{"formula": "silver platinum fluoride Ag2PtF6", "sg": "P-3m1", "xc": "rev-vdW-DF2", "ΔEf [eV atom⁻¹]": -1.26}